1. MnFeNbO6 [Pna21]: r2SCAN+U largest atomic moment 3.95 μB, magnetisation 0.22 T, lead of parallel spins over the best other order -35 meV per magnetic atom
2. FeWN2 [P63/mmc]: r2SCAN+rVV10 largest atomic moment 3.41 μB, magnetisation 1.20 T, size of the spin polarisation at Fermi level 100 %, lead of parallel spins over the best other order 18 meV per magnetic atom
3. Fe4O5F [P1]: r2SCAN+U largest atomic moment 3.87 μB, magnetisation 0.11 T, lead of parallel spins over the best other order -194 meV per magnetic atom
4. NaTi2VO6 [P21/m]: r2SCAN+rVV10 largest atomic moment 1.41 μB, magnetisation 0.00 T, lead of parallel spins over the best other order -3.5 meV per magnetic atom
5. KMn2O3(OH) [P-1]: r2SCAN+U+rVV10 largest atomic moment 3.32 μB, magnetisation 0.00 T, lead of parallel spins over the best other order -37 meV per magnetic atom
6. Na2CrF4 [P21/c]: r²SCAN (remark: the magnetic order is undecided) largest atomic moment 3.06 μB, magnetisation 0.53 T, lead of parallel spins over the best other order 1 meV per magnetic atom
7. KFeOF2 [P4/mmm]: PBE largest atomic moment 3.44 μB, magnetisation 0.00 T, lead of parallel spins over the best other order -277 meV per magnetic atom
8. MgV4O5 [I4/m]: r²SCAN largest atomic moment 2.09 μB, magnetisation 0.00 T, lead of parallel spins over the best other order -390 meV per magnetic atom
9. CoNiSi [P63/mmc]: r²SCAN largest atomic moment 0.92 μB, magnetisation 0.00 T, size of the spin polarisation at Fermi level 0.0 %, lead of parallel spins over the best other order -21.1 meV per magnetic atom
10. RaNiIO6 [P312]: r²SCAN (remark: the magnetic order is undecided) largest atomic moment 0.87 μB, magnetisation 0.09 T, lead of parallel spins over the best other order 0.0 meV per magnetic atom
11. K2FeO4 [C2/m]: r²SCAN largest atomic moment 1.27 μB, magnetisation 0.00 T, lead of parallel spins over the best other order -5 meV per magnetic atom
12. MnFeO3 [Cc]: r2SCAN+U largest atomic moment 3.87 μB, magnetisation 0.00 T, lead of parallel spins over the best other order -133 meV per magnetic atom
13. perovskite KCuF3 [I4/mcm]: r²SCAN largest atomic moment 0.73 μB, magnetisation 0.00 T, lead of parallel spins over the best other order -51.9 meV per magnetic atom [experiment: ordered moment = 0.54 μB (tetragonal polytype, I4/mcm, for Cu)]
14. stannite Cu2CoGeS4: PBE largest atomic moment 1.94 μB, magnetisation 0.00 T, lead of parallel spins over the best other order -62 meV per magnetic atom
15. Cs2KOsO6 [P1]: r²SCAN (remark: the magnetic order is undecided) largest atomic moment 0.79 μB, magnetisation 0.05 T, lead of parallel spins over the best other order 0.0 meV per magnetic atom
16. Fe9Rh7 [Pm-3m]: r²SCAN largest atomic moment 3.37 μB, magnetisation 1.98 T, size of the spin polarisation at Fermi level 73 %, lead of parallel spins over the best other order 46 meV per magnetic atom
17. CaMn2C2 [I4/mmm]: r²SCAN largest atomic moment 1.90 μB, magnetisation 0.00 T, size of the spin polarisation at Fermi level 0.0 %, lead of parallel spins over the best other order -7.8 meV per magnetic atom
18. SrOsSiO5 [C2/c]: r²SCAN largest atomic moment 0.60 μB, magnetisation 0.00 T, lead of parallel spins over the best other order -92 meV per magnetic atom
19. MnSnI4 [C2/m]: r2SCAN+U+rVV10 largest atomic moment 4.64 μB, magnetisation 0.00 T, lead of parallel spins over the best other order -1 meV per magnetic atom
20. YSc2UO6 [Pmc21]: r²SCAN largest atomic moment 2.24 μB, magnetisation 0.00 T, lead of parallel spins over the best other order -10 meV per magnetic atom
21. Fe2MoO6 [C2]: r2SCAN+U largest atomic moment 3.62 μB, magnetisation 0.00 T, lead of parallel spins over the best other order -256 meV per magnetic atom
22. UPtAs [P63mc]: r²SCAN largest atomic moment 2.58 μB, magnetisation 0.55 T, size of the spin polarisation at Fermi level 81 %, lead of parallel spins over the best other order 6 meV per magnetic atom
23. MnNb4N5 [R-3m]: r²SCAN largest atomic moment 3.39 μB, magnetisation 0.00 T, size of the spin polarisation at Fermi level 0.0 %, lead of parallel spins over the best other order -77 meV per magnetic atom
24. MnMoF6 [R-3]: r²SCAN largest atomic moment 4.14 μB, magnetisation 0.00 T